First-principles data

intermetallic ZrTiCo in No. 11
functional: DFT (r2SCAN)
number of electrons in occupied 4d states per Zr atom: 3.1
centre of gravity of the occupied Zr 4d states with respect to the Fermi energy: -1.86 eV
number of electrons in occupied 3d states per Ti atom: 3.0
centre of gravity of the occupied Ti 3d states with respect to the Fermi energy: -1.71 eV
number of electrons in occupied 3d states per Co atom: 7.9
centre of gravity of the occupied Co 3d states with respect to the Fermi energy: -2.24 eV